Computed values

F6 Si1 Sr1 in R-3 was studied in DFT (PBEsol), where its formation energy per atom equals -3.5 eV atom⁻¹.
Within HSE06 hybrid DFT, Co2PtAl4 in R-3m is found to have a formation energy per atom of -0.6 eV atom⁻¹.
Within DFT (PBEsol), Al1 Ni1 Sn1 in I4mm is found to have a formation energy per atom of -0.1 eV atom⁻¹.
S6 Si5 in C2/m was studied in DFT (PBEsol), where its formation energy per atom equals -0.2 eV atom⁻¹.
Within OFR2, C2 N2 Ru1 W3 in P3m1 (remark: doubtful: it includes the strain energy of another functional's geometry) is found to have a formation energy per atom of -0.1 eV atom⁻¹.
Within r2SCAN meta-GGA, Lu4SnSiS2 in I-4m2 is found to have a formation energy per atom of -1.4 eV atom⁻¹.
Cu2 Ge1 in Fm-3m was studied in DFT (PBEsol), where its formation energy per atom equals 0.1 eV atom⁻¹.
Ag1 Cl1 Na2 in Cmcm was studied in GAM, where its formation energy per atom equals -0.8 eV atom⁻¹.
Within SOGGA, Al2 Cd1 Ge1 O6 in P-3m1 (remark: doubtful: it includes the strain energy of another functional's geometry) is found to have a formation energy per atom of -2.0 eV atom⁻¹.
Within SCAN, Ge4 Pd1 Pt3 Zr4 in Pm (remark: doubtful: it includes the strain energy of another functional's geometry) is found to have a formation energy per atom of -1.2 eV atom⁻¹.
Ge1 S2 Se2 Zn3 in Cmmm was studied in DFT-LDA (remark: doubtful: it includes the strain energy of another functional's geometry), where its formation energy per atom equals -0.4 eV atom⁻¹.
ordered In0.75Ga0.25As0.75Sb0.25 in P4/mmm was studied in PET-OMAD-S (machine-learned potential), where its formation energy per atom equals 0.0 eV atom⁻¹.
Within HSE06 hybrid DFT, Cu3Ta13 in Amm2 is found to have a formation energy per atom of 0.1 eV atom⁻¹.
Within r2SCAN meta-GGA, Fe7 Ni1 in P2/m (remark: doubtful: it includes the strain energy of another functional's geometry) is found to have a formation energy per atom of 0.0 eV atom⁻¹.
Br2 Cs3 O1 Rb1 in Immm was studied in DFT (PBEsol), where its formation energy per atom equals -1.5 eV atom⁻¹.
KAgMnCl6 in P312 was studied in SCAN+rVV10 (remark: doubtful: it includes the strain energy of another functional's geometry), where its formation energy per atom equals -1.3 eV atom⁻¹.
Cs1 Cu1 F6 in R-3 was studied in HSE06 hybrid DFT, where its formation energy per atom equals -1.4 eV atom⁻¹.
ordered Zr0.2Ti0.8N in I4/mmm was studied in r2SCAN meta-GGA, where its formation energy per atom equals -1.9 eV atom⁻¹.
Within DFT (PBEsol), a sheet of HfSn2Te6 is found to have a formation energy per atom of -0.3 eV atom⁻¹.
Within DFT (PBEsol), Cd1 S4 Sn3 in Pm-3m is found to have a formation energy per atom of -0.5 eV atom⁻¹.
Within DFT (PBEsol), Ag3 S4 Ti1 Tl1 in P-43m is found to have a formation energy per atom of -0.6 eV atom⁻¹.
Within r2SCAN meta-GGA, NbVS5 in P4/nmm is found to have a formation energy per atom of -0.7 eV atom⁻¹.
Within WC, Al2 O6 Pb1 Zr1 in R32 (remark: doubtful: it includes the strain energy of another functional's geometry) is found to have a formation energy per atom of -2.7 eV atom⁻¹.
Ca1 Ge1 Pt2 Si1 in P4/nmm was studied in rVV10, where its formation energy per atom equals -0.8 eV atom⁻¹.